Simulation summary

[r2SCAN-D4/SMD//B3LYP-D4] aqueous cleavage of the Ti-N bond of Ti(OH)3-NH2 (a cluster model of the oxidised surface of a nitride of Ti) by HO2⁻ (keeping its O-O bond), extra explicit waters: 3, etchant: 1 M, path: new group binds to the metal first (remark: this method missed its lab check; includes the metal's uptake of water; the metal may hold too few waters): relative Gibbs energy of the pre-reactive complex (25 °C, separated reactants as zero) = -44.1 kJ/mol, ΔG‡(TS1) vs. separated reactants (Ti–O formation, 25 °C) = -8.5 kJ/mol, relative Gibbs energy ΔG of the intermediate (bond uncleaved, incoming non-water group bound to the metal, 25 °C, separated reactants as zero) = -52.4 kJ/mol, ΔG_TS2 relative to the free reactants (Ti-N breaking, T = 25 °C) = -36.8 kJ/mol, ΔG of the product complex vs. separated reactants (25 °C) = -84.0 kJ/mol
[LC-ωPBE-D3(BJ)/SMD//B3LYP-D4] the aqueous cleavage of the Ga-O bond of GaF2(H2O)-OGa(OH)2(H2O) (a cluster model of Ga2O3) by F⁻, 3 further explicit waters, etchant at 1 mol/L, a path on which the metal first binds the new group (remark: this method missed its lab check; includes the metal's uptake of water; the metal may hold too few waters; forms with a further bridge, which can be much lower, were left out): relative Gibbs energy of the pre-reactive complex (25 °C, separated reactants as zero) = -3.2 kJ/mol, ΔG‡(TS1) vs. separated reactants (Ga–F formation, 25 °C) = 19.6 kJ/mol, relative Gibbs energy ΔG of the intermediate (bond uncleaved, incoming non-water group bound to the metal, 25 °C, separated reactants as zero) = -17.0 kJ/mol, ΔG_TS2 relative to the free reactants (Ga-O breaking, T = 25 °C) = 11.7 kJ/mol, ΔG of the product complex vs. separated reactants (25 °C) = -4.5 kJ/mol
[ωB97M-V/C-PCM//B3LYP-D4] the aqueous cleavage of the Ga-N bond of Ga(OH)2(H2O)-NH2 (a cluster model of GaN) by HCl, 3 further explicit waters, etchant at 1 mol/L, its parts already together, a path on which the metal first binds the new group (remark: this method missed its lab check; includes the metal's uptake of water; the metal may hold too few waters): relative Gibbs energy of the pre-reactive complex (25 °C, separated reactants as zero) = -25.0 kJ/mol, ΔG‡(TS1) vs. separated reactants (Ga–Cl formation, 25 °C) = -26.5 kJ/mol, relative Gibbs energy ΔG of the intermediate (bond uncleaved, incoming non-water group bound to the metal, 25 °C, separated reactants as zero) = -42.9 kJ/mol, ΔG_TS2 relative to the free reactants (Ga-N breaking, T = 25 °C) = -7.5 kJ/mol, ΔG of the product complex vs. separated reactants (25 °C) = -55.4 kJ/mol
[LC-ωPBE-D3(BJ)/SMD//B3LYP-D4] aqueous-phase reaction of SiH3-OH with F⁻ that breaks the Si–O bond, 3 added explicit waters, c(etchant) = 1 mol/L, along the associative path (remark: this method missed its lab check): relative Gibbs energy of the pre-reactive complex (25 °C, separated reactants as zero) = 24.3 kJ/mol, ΔG‡(TS1) vs. separated reactants (Si–F formation, 25 °C) = 50.5 kJ/mol, Gibbs free energy change for forming the intermediate adduct from the separated reactants at 25 °C = 35.3 kJ/mol, ΔG of the product complex vs. separated reactants (25 °C) = 36.5 kJ/mol
[LC-ωPBE-D3(BJ)/SMD//B3LYP-D4] aqueous Ti-O scission with HCl as the etching species (Ti(OH)2F-OTi(OH)3 cluster for TiO2), 3 additional explicit water molecules, 1 M preassociated etchant, incoming ligand binds to the metal first (remark: this method missed its lab check; includes the metal's uptake of water; the metal may hold too few waters; forms with a further bridge, which can be much lower, were left out): relative Gibbs energy of the pre-reactive complex (25 °C, separated reactants as zero) = -18.2 kJ/mol, ΔG‡(TS1) vs. separated reactants (Ti–Cl formation, 25 °C) = 10.8 kJ/mol, ΔG of the first intermediate (bond unbroken, new non-aqua ligand on the metal) vs. separated reactants at 25 °C = -17.5 kJ/mol, Gibbs free energy change from the isolated reactants to the second transition state (hydrogen transfer) at 25 °C = -1.8 kJ/mol, Gibbs free energy change at 25 °C from the separated reactants to the second intermediate, with the bond intact and a new non-water ligand on the metal center = -4.8 kJ/mol, Gibbs free energy of TS3 (Ti-O bond cleavage) relative to the separated reactants at 25 °C = 3.3 kJ/mol
[r2SCAN-D4/SMD//B3LYP-D4] aqueous V-O scission with HF as the etching species (VO(OH)2-OVO(OH)2 cluster for V2O5), extra explicit waters: 3, etchant: 1 M, path: new group binds to the metal first (remark: this method missed its lab check; includes the metal's uptake of water; the metal may hold too few waters; forms with a further bridge, which can be much lower, were left out): relative Gibbs energy of the pre-reactive complex (25 °C, separated reactants as zero) = 21.7 kJ/mol, ΔG‡(TS1) vs. separated reactants (V–F formation, 25 °C) = 27.5 kJ/mol, relative Gibbs energy ΔG of the intermediate (bond uncleaved, incoming non-water group bound to the metal, 25 °C, separated reactants as zero) = -9.5 kJ/mol, ΔG_TS2 relative to the free reactants (V-O breaking, T = 25 °C) = 49.5 kJ/mol, ΔG of the product complex vs. separated reactants (25 °C) = 19.0 kJ/mol
[r2SCAN-D4/SMD//B3LYP-D4] Si–N bond cleavage by aqueous HF2⁻ in the silicon nitride cluster model SiF3-NHSi(OH)3, 3 added explicit waters, c(etchant) = 1 mol/L, along the associative path (remark: this method missed its lab check): relative Gibbs energy of the pre-reactive complex (25 °C, separated reactants as zero) = -2.4 kJ/mol, ΔG(INT1, adduct) at 25 °C relative to separated reactants = -31.6 kJ/mol, Gibbs free energy change from the isolated reactants to the second transition state (hydrogen transfer) at 25 °C = -15.9 kJ/mol, second-intermediate free energy referenced to the free reactants (adduct, 25 °C) = -33.3 kJ/mol, Gibbs free energy of TS3 (Si-O bond formation) relative to the separated reactants at 25 °C = -24.1 kJ/mol, Int3 adduct free energy vs. free reactants (25 °C) = -71.0 kJ/mol
[r2SCAN-D4/SMD//B3LYP-D4] the aqueous cleavage of the Hf-O bond of Hf(OH)3-OTi(OH)3 (a cluster model of doped or mixed HfO2) by HF with H3O⁺, 3 further explicit waters, etchant at 1 mol/L, its parts already together, a path on which the metal first binds the new group (remark: this method missed its lab check; includes the metal's uptake of water; the metal may hold too few waters; forms with a further bridge, which can be much lower, were left out): relative Gibbs energy of the pre-reactive complex (25 °C, separated reactants as zero) = -86.7 kJ/mol, ΔG‡(TS1) vs. separated reactants (Hf–F formation, 25 °C) = -46.9 kJ/mol, ΔG of the first intermediate (bond unbroken, new non-aqua ligand on the metal) vs. separated reactants at 25 °C = -118.9 kJ/mol, Gibbs free energy change at 25 °C from the separated reactants to the second intermediate, with the bond intact and a new non-water ligand on the metal center = -71.9 kJ/mol, ΔG of the product complex vs. separated reactants (25 °C) = -80.9 kJ/mol
[LC-ωPBE-D3(BJ)/SMD//B3LYP-D4] wet-etch step in which aqueous F⁻ breaks the Ge-Si bond of the SiGe cluster model Ge(OH)3-SiH3, 3 added explicit waters, c(etchant) = 1 mol/L, along the associative path (remark: this method missed its lab check): relative Gibbs energy of the pre-reactive complex (25 °C, separated reactants as zero) = 27.1 kJ/mol, ΔG‡(TS1) vs. separated reactants (Ge–F formation, 25 °C) = 44.3 kJ/mol, ΔG(INT1, adduct) at 25 °C relative to separated reactants = 40.2 kJ/mol, ΔG_TS2 relative to the free reactants (Ge-Si breaking, T = 25 °C) = 160.1 kJ/mol, G_rel of intermediate 2 after bond scission and attachment of a new group to the center (25 °C, reference: separated reactants) = 148.6 kJ/mol, free energy of the third activated complex (H transfer) relative to the sum of the individual reactant free energies at 25 °C = 150.4 kJ/mol
[LC-ωPBE-D3(BJ)/SMD//B3LYP-D4] aqueous-phase Si–H bond scission by H2O with H3PO4 assistance in the Si model cluster Si(SiH3)3-H, explicit solvation by 3 extra waters, 1 molar etchant, direct channel, not via an adduct (remark: this method missed its lab check): relative Gibbs energy of the pre-reactive complex (25 °C, separated reactants as zero) = 23.8 kJ/mol, Gibbs free energy of activation for Si–O bond formation, Si–H bond cleavage and 4 H transfers at 25 °C relative to the separated reactants = 144.3 kJ/mol, ΔG of the product complex vs. separated reactants (25 °C) = -10.9 kJ/mol
[ωB97M-V/C-PCM//B3LYP-D4] Ge-Ge bond cleavage in GeH(GeH3)2-GeH3 (a cluster model of germanium) by OH⁻ in aqueous solution, explicit solvation by 3 extra waters, 1 molar etchant, direct channel, not via an adduct (remark: this method missed its lab check): relative Gibbs energy of the pre-reactive complex (25 °C, separated reactants as zero) = 44.9 kJ/mol, Gibbs free energy change from the separated reactants to the bond-cleaved intermediate bearing a new group on the central atom at 25 °C = 84.1 kJ/mol, Gibbs free energy change from the isolated reactants to the second transition state (hydrogen transfer) at 25 °C = 106.5 kJ/mol, ΔG of the product complex vs. separated reactants (25 °C) = 44.5 kJ/mol
[r2SCAN-D4/SMD//B3LYP-D4] Si–O bond cleavage in Si(OH)3-OSiH3 (a cluster model of SiO2) by aqueous NH2OH attacking through its O atom, 3 added explicit waters, c(etchant) = 1 mol/L, along the associative path (remark: this method missed its lab check): relative Gibbs energy of the pre-reactive complex (25 °C, separated reactants as zero) = 7.1 kJ/mol, ΔG‡(TS1) vs. separated reactants (Si–O formation, 25 °C) = 40.9 kJ/mol, ΔG(INT1, adduct) at 25 °C relative to separated reactants = 28.2 kJ/mol, second-intermediate free energy referenced to the free reactants (adduct, 25 °C) = 79.9 kJ/mol, ΔG of the product complex vs. separated reactants (25 °C) = 32.3 kJ/mol
[PBE0-D3(BJ)/SMD//B3LYP-D4] aqueous cleavage of the Ga-O bond of Ga(OH)2(H2O)-OSn(OH)3 (a cluster model of an oxide of In, Ga, Zn or Sn, such as IGZO or ITO) by HF with H3O⁺, 3 additional explicit water molecules, 1 M preassociated etchant, incoming ligand binds to the metal first (remark: this method missed its lab check; includes the metal's uptake of water; the metal may hold too few waters; forms with a further bridge, which can be much lower, were left out): relative Gibbs energy of the pre-reactive complex (25 °C, separated reactants as zero) = -53.2 kJ/mol, Gibbs free energy of the first transition state (Ga-F bond formation and H transfer) relative to the separated reactants at 25 °C = -35.9 kJ/mol, relative Gibbs energy ΔG of the intermediate (bond uncleaved, incoming non-water group bound to the metal, 25 °C, separated reactants as zero) = -77.3 kJ/mol, ΔG_TS2 relative to the free reactants (Ga-O breaking, T = 25 °C) = -51.6 kJ/mol, ΔG of the product complex vs. separated reactants (25 °C) = -71.7 kJ/mol
[LC-ωPBE-D3(BJ)/SMD//B3LYP-D4] Si-O bond breaking by acid hydrolysis (H3O⁺, aqueous) in the Si(OSiH3)3-OSiH3 cluster model of SiO2, 3 added explicit waters, c(etchant) = 1 mol/L, along the associative path (remark: this method missed its lab check; probably too high, as the hydronium must stay beside the bond): relative Gibbs energy of the pre-reactive complex (25 °C, separated reactants as zero) = 42.8 kJ/mol, ΔG(INT1, adduct) at 25 °C relative to separated reactants = 94.7 kJ/mol, Gibbs free energy change from the isolated reactants to the second transition state (hydrogen transfer) at 25 °C = 92.6 kJ/mol, second-intermediate free energy referenced to the free reactants (adduct, 25 °C) = 82.7 kJ/mol, Gibbs free energy of TS3 (Si-O bond cleavage) relative to the separated reactants at 25 °C = 86.0 kJ/mol, ΔG of the product complex vs. separated reactants (25 °C) = 55.5 kJ/mol
[r2SCAN-D4/SMD//B3LYP-D4] the aqueous cleavage of the Si-O bond of Si(CH3)3-OSiH3 (a cluster model of a low-k organosilicate) by HF with acetic acid, 3 further explicit waters, etchant at 1 mol/L, its parts already together, direct path with no adduct (remark: this method missed its lab check): relative Gibbs energy of the pre-reactive complex (25 °C, separated reactants as zero) = 22.7 kJ/mol, Gibbs free energy of the transition state (Si–F formation, Si–O cleavage, 2 H transfers) relative to the separated reactants at 25 °C = 92.0 kJ/mol, ΔG of the product complex vs. separated reactants (25 °C) = 14.5 kJ/mol
[ωB97M-V/C-PCM//B3LYP-D4] aqueous Ti-O scission with HF as the etching species (TiF3-OTi(OH)3 cluster for TiO2), extra explicit waters: 3, etchant: 1 M, path: new group binds to the metal first (remark: this method missed its lab check; includes the metal's uptake of water; the metal may hold too few waters; forms with a further bridge, which can be much lower, were left out): relative Gibbs energy of the pre-reactive complex (25 °C, separated reactants as zero) = -17.2 kJ/mol, ΔG(separated reactants → TS1) for Ti-F formation with 2 H transfers at 25 °C = 6.1 kJ/mol, relative Gibbs energy ΔG of the intermediate (bond uncleaved, incoming non-water group bound to the metal, 25 °C, separated reactants as zero) = -65.6 kJ/mol, ΔG of the product complex vs. separated reactants (25 °C) = -55.1 kJ/mol
[ωB97M-V/C-PCM//B3LYP-D4] aqueous cleavage of the Si-F bond of SiF3-F by HO2⁻ (keeping its O-O bond), 3 added explicit waters, c(etchant) = 1 mol/L, along the associative path (remark: this method missed its lab check): relative Gibbs energy of the pre-reactive complex (25 °C, separated reactants as zero) = 25.5 kJ/mol, ΔG(INT1, adduct) at 25 °C relative to separated reactants = -89.7 kJ/mol, Gibbs energy at 25 °C of the second transition state, where the silicon–oxygen bond forms, referenced to infinitely separated reactants = -74.6 kJ/mol, second-intermediate free energy referenced to the free reactants (adduct, 25 °C) = -89.2 kJ/mol, Gibbs free energy of TS3 (3 H transfers) relative to the separated reactants at 25 °C = -56.4 kJ/mol, Int3 adduct free energy vs. free reactants (25 °C) = -91.2 kJ/mol
[ωB97M-V/C-PCM//B3LYP-D4] attack of H3PO4(aq) that breaks the Si–N bond of Si(NH2)2F-NH2 (a cluster representing silicon nitride), 3 added explicit waters, c(etchant) = 1 mol/L, along the associative path (remark: this method missed its lab check): relative Gibbs energy of the pre-reactive complex (25 °C, separated reactants as zero) = 11.6 kJ/mol, ΔG‡(TS1) vs. separated reactants (Si–O formation, 25 °C) = 12.5 kJ/mol, ΔG(INT1, adduct) at 25 °C relative to separated reactants = -33.9 kJ/mol, Gibbs free energy change from the isolated reactants to the second transition state (hydrogen transfer) at 25 °C = -27.0 kJ/mol, second-intermediate free energy referenced to the free reactants (adduct, 25 °C) = -61.6 kJ/mol, Gibbs free energy of TS3 (Si-O bond formation) relative to the separated reactants at 25 °C = -26.3 kJ/mol
[PBE0-D3(BJ)/SMD//B3LYP-D4] aqueous cleavage of the Si-O bond of SiF3-OSO2OH (a cluster model of SiO2 in sulfuric acid) by HF with H3O⁺, 3 additional explicit water molecules, 1 M preassociated etchant, associative pathway (remark: this method missed its lab check): relative Gibbs energy of the pre-reactive complex (25 °C, separated reactants as zero) = -9.2 kJ/mol, Gibbs free energy of the first transition state (Si-F bond formation and H transfer) relative to the separated reactants at 25 °C = 13.1 kJ/mol, Gibbs free energy change for forming the intermediate adduct from the separated reactants at 25 °C = -16.5 kJ/mol, ΔG of the product complex vs. separated reactants (25 °C) = -31.4 kJ/mol
[PBE0-D3(BJ)/SMD//B3LYP-D4] aqueous cleavage of the Si-N bond of Si(NHSiH3)2(OH)-NHSiH3 (a cluster model of silicon nitride) by NH2OH (by its O), 3 added explicit waters, c(etchant) = 1 mol/L, along the associative path (remark: this method missed its lab check): relative Gibbs energy of the pre-reactive complex (25 °C, separated reactants as zero) = 12.3 kJ/mol, ΔG‡(TS1) vs. separated reactants (Si–O formation, 25 °C) = 56.9 kJ/mol, ΔG(INT1, adduct) at 25 °C relative to separated reactants = 53.3 kJ/mol, Gibbs free energy change from the isolated reactants to the second transition state (hydrogen transfer) at 25 °C = 58.2 kJ/mol, second-intermediate free energy referenced to the free reactants (adduct, 25 °C) = 34.9 kJ/mol, Int3 adduct free energy vs. free reactants (25 °C) = 35.0 kJ/mol
[ωB97M-V/SMD//B3LYP-D4] acidic Si–O hydrolysis (cluster: Si(CH3)2(OH)-OSi(OH)3, model for: low-k SiCOH, etchant: aq. H3O⁺), 3 added explicit waters, c(etchant) = 1 mol/L, along the associative path (remark: this method missed its lab check; probably too high, as the hydronium must stay beside the bond): relative Gibbs energy of the pre-reactive complex (25 °C, separated reactants as zero) = 22.8 kJ/mol, Gibbs free energy change for forming the intermediate adduct from the separated reactants at 25 °C = 86.3 kJ/mol, ΔG_TS2 relative to the free reactants (Si-O breaking, T = 25 °C) = 95.1 kJ/mol, ΔG of the product complex vs. separated reactants (25 °C) = 52.5 kJ/mol
[ωB97M-V/SMD//B3LYP-D4] water-induced splitting of the Si–N linkage of Si(NH2)F2-NH2 (a molecular model of silicon nitride) in aqueous media, 3 additional explicit water molecules, pure water, associative mechanism (remark: this method missed its lab check): relative Gibbs energy of the pre-reactive complex (25 °C, separated reactants as zero) = 21.5 kJ/mol, ΔG(INT1, adduct) at 25 °C relative to separated reactants = 33.2 kJ/mol, second-intermediate free energy referenced to the free reactants (adduct, 25 °C) = 41.2 kJ/mol, Int3 adduct free energy vs. free reactants (25 °C) = -31.1 kJ/mol, Gibbs free energy change at 25 °C on going from the separated reactants to transition state 4 (breaking of the Si-N bond) = -9.0 kJ/mol, ΔG of the product complex vs. separated reactants (25 °C) = -73.9 kJ/mol
[ωB97M-V/SMD//B3LYP-D4] Ti-O cleavage reaction in the wet etch of Ti silicate by aqueous OH⁻ (model cluster Ti(OH)3-OSi(OH)3), 3 additional explicit water molecules, 1 M etchant, hydrolysis (remark: this method missed its lab check; includes the metal's uptake of water; the metal may hold too few waters; forms with a further bridge, which can be much lower, were left out): relative Gibbs energy of the pre-reactive complex (25 °C, separated reactants as zero) = -55.0 kJ/mol, ΔG of the product complex vs. separated reactants (25 °C) = -31.8 kJ/mol
[r2SCAN-D4/SMD//B3LYP-D4] the aqueous cleavage of the Si-Ge bond of Si(GeH3)(OH)2-GeH3 (a cluster model of SiGe) by F⁻ with NH4⁺, 3 further explicit waters, etchant at 1 mol/L, its parts already together, associative path (remark: this method missed its lab check): relative Gibbs energy of the pre-reactive complex (25 °C, separated reactants as zero) = 1.1 kJ/mol, ΔG‡(TS1) vs. separated reactants (Si–F formation, 25 °C) = 32.9 kJ/mol, ΔG(INT1, adduct) at 25 °C relative to separated reactants = 17.8 kJ/mol, ΔG_TS2 relative to the free reactants (Si-Ge breaking, T = 25 °C) = 30.2 kJ/mol, G_rel of intermediate 2 after bond scission and attachment of a new group to the center (25 °C, reference: separated reactants) = 8.2 kJ/mol, free energy of the third activated complex (H transfer) relative to the sum of the individual reactant free energies at 25 °C = 3.9 kJ/mol